cubic strontium titanium trioxide, Sn substitutional on Sr
functional: G0W0@r²SCAN + r²SCAN relaxation energies
remark: the host's gap is unsure; not converged with the cell's size; not checked against measurements
E(0/2+) - E_VBM: 1.98 eV

Cu2O (space group Pn-3m), Ba on Cu's site
functional: DD-RSH-CAM + a hydrogenic model with r²SCAN's band mass
remark: spin-orbit coupling matters here, and is left out; this method missed its lab check
E(0/+) - E_VBM: 2.19 eV
E_CBM - E(0/+): 0.15 eV

Si_S in free-standing monolayer 1T-SnS2
functional: HSE06
remark: such values missed their lab check
E(2-/-) - E_VBM: 2.78 eV
E_CBM - E(2-/-): -0.26 eV
(-1/-2) charge transition level relative to the vacuum level: -4.66 eV

tetragonal PbTiO3 (space group P4mm), Ru on Ti's site
functional: r²SCAN with HSE06 band edges
remark: less sure for a partly filled d or f shell; a charge may not be stable; the host's gap is unsure
E(+/2+) - E_VBM: 0.06 eV
E_CBM - E(+/2+): 2.99 eV
E(-/0) - E_VBM: 1.97 eV
E_CBM - E(-/0): 1.09 eV
E(2-/-) - E_VBM: 2.20 eV
E_CBM - E(2-/-): 0.86 eV

β-Si3N4 (space group P63/m), interstitial Ir, net spin 1 μB at charge -2 and 0 μB at charge -3, in a metastable form at charge -3
functional: DD-r²SCAN
remark: one charge is never the lowest (negative U)
E(3-/2-) - E_VBM: 5.09 eV
E_CBM - E(3-/2-): 1.86 eV

Mn_i (intralayer) in free-standing monolayer 2H-WS2
functional: dielectric-dependent range-separated hybrid r²SCAN
remark: the same atoms are lower as another defect; such values missed their lab check
E(0/+) - E_VBM: 1.64 eV
E_CBM - E(0/+): 1.29 eV
(+1/0) charge transition level relative to the vacuum level: -4.79 eV
E(-/0) - E_VBM: 1.93 eV
E_CBM - E(-/0): 1.00 eV
(0/-1) charge transition level relative to the vacuum level: -4.50 eV

zinc blende gallium monoarsenide, Ga monovacancy, net spin 1 μB at charge -2 and 0 μB at charge -3
functional: HISS
remark: this method missed its lab check
E(3-/2-) - E_VBM: 0.93 eV
E_CBM - E(3-/2-): 0.78 eV

tellurantimony (diantimony tritelluride), Fe substitutional on Sb
functional: r²SCAN+rVV10 with HSE06 band edges
remark: an unsure finite-size correction; spin-orbit coupling matters here, and is left out; less sure for a partly filled d or f shell; this method missed its lab check
E(-/0) - E_VBM: 0.00 eV
E_CBM - E(-/0): 0.43 eV

wurtzite aluminium nitride, Hg substitutional on Al, in its lowest form at each charge
functional: HSE06
remark: not checked against measurements
E(0/+) - E_VBM: 0.58 eV
d(E_T − E_V)/dp, +1/0 level: -1 meV/GPa
∂(E_CBM − ε(+1/0))/∂P: 45 meV/GPa

cubic dysprosium sesquioxide, Ta interstitial
functional: DD-RSH-CAM
remark: a lower state may be missing; spin-orbit coupling matters here, and is left out; less sure for a partly filled d or f shell; the host's gap may be too wide; this method missed its lab check
E(+/2+) - E_VBM: 5.29 eV
E_CBM - E(+/2+): 1.44 eV
E(0/+) - E_VBM: 5.65 eV
E_CBM - E(0/+): 1.09 eV
E(-/0) - E_VBM: 6.10 eV
E_CBM - E(-/0): 0.63 eV

triclinic hafnium zirconate (space group P-1, No. 2), Fe interstitial, an ordered alloy
functional: DD-RSH-CAM
remark: a lower state may be missing; less sure for a partly filled d or f shell; this method missed its lab check
E(0/+) - E_VBM: 5.52 eV
E_CBM - E(0/+): 1.00 eV
E(2-/0) - E_VBM: 6.11 eV
E_CBM - E(2-/0): 0.41 eV

Pb2ZrTiO6 (space group R3m), P on Ti's site
functional: DD-RSH-CAM
remark: this method missed its lab check
E(-/+) - E_VBM: 2.80 eV
E_CBM - E(-/+): 1.58 eV

diamond (carbon), substitutional Mn, in its lowest form at each charge
functional: r2SCAN
E(0/+) - E_VBM: 1.02 eV
d(E_T − E_V)/dp, +1/0 level: -1 meV/GPa
∂(E_CBM − ε(+1/0))/∂P: 6 meV/GPa

nitrogen adatom on a free-standing trigonal-prismatic (2H) MoTe2 monolayer
functional: HSE06
remark: the same atoms are lower as another defect; such values missed their lab check
E(-/0) - E_VBM: 1.26 eV
E_CBM - E(-/0): 0.31 eV
(0/-1) charge transition level relative to the vacuum level: -3.96 eV

zircon (ZrSiO4), F substitutional on O
functional: r²SCAN with HSE06 band edges + a polaron self-interaction correction
remark: a charge may not be stable; the host's gap may be too narrow; the carriers probably lie mostly on the host's atoms; this method missed its lab check
E(0/+) - E_VBM: 5.28 eV
E_CBM - E(0/+): 1.17 eV

germanium-I, Zn interstitial, net spin 0 μB at charge +2 and 1 μB at charge +1
functional: HISS
remark: this method missed its lab check
E(+/2+) - E_VBM: 0.24 eV
E_CBM - E(+/2+): 0.82 eV